Simulation summary

HfTaSnC [P-3m1] by r²SCAN => EFG tensor eigenvalue V_zz for Hf 10.5 ×10²¹ V/m², EFG asymmetry parameter η at the Hf site 0.00, absolute value of the nuclear quadrupole coupling constant of hafnium 853 MHz, highest zero-field quadrupole resonance frequency of the Hf nuclei 183 MHz, EFG tensor eigenvalue V_zz for Ta 2.41 ×10²¹ V/m², EFG asymmetry parameter η at the Ta site 0.00
bismuth chromite [Pnma] by r2SCAN+U => electron effective mass m_n* (density of states) 0.68 m_0, electron effective density of states (Nc) at 300 K 1.4e+19 cm^-3, gap to the next-higher conduction band in the same spin channel 0.00 eV, hole effective mass m_h* 1.3 m_0, hole density-of-states effective mass 1.7 m_0, effective density of states at the valence band edge at 300 K 5.7e+19 cm^-3
MnRhZn2 [Fm-3m] by r²SCAN => n(Mn 3d) per atom summed over filled states 5.7, mean energy of the filled manganese 3d states measured from the Fermi level -3.29 eV, n(Rh 4d) per atom summed over filled states 8.8, mean energy of the filled rhodium 4d states measured from the Fermi level -2.53 eV, n(Zn 3d) per atom summed over filled states 10, mean energy of the filled zinc 3d states measured from the Fermi level -7.48 eV
Cr2P5O16 [P2/c] by r2SCAN+U => elastic tensor component C44 33.2 GPa, elastic tensor component C55 44.5 GPa, elastic tensor component C66 38.1 GPa, elastic tensor component C15 -2.5 GPa, elastic tensor component C25 -10.7 GPa, elastic tensor component C35 2.3 GPa
La2Ag3ZnSn4 [P-4m2] by r²SCAN => average imaginary part of the interband relative permittivity (800–2500 nm) 26
CaNiGeSi [Cmcm] by r²SCAN => reflectivity for light of wavelength 450 nm 41 %, reflectivity for light of wavelength 550 nm 40 %, reflectivity for light of wavelength 633 nm 42 %, reflectivity for light of wavelength 650 nm 43 %
Ba3CaPb2O6 [P-3m1] by r²SCAN => NN Pb–O separation 2.14 Å, NN Ca–O separation 2.30 Å, NN Ba–O separation 2.76 Å
BiInIrO6 [P-31c] by r²SCAN => magnetic moment per atom 0.0 μB per atom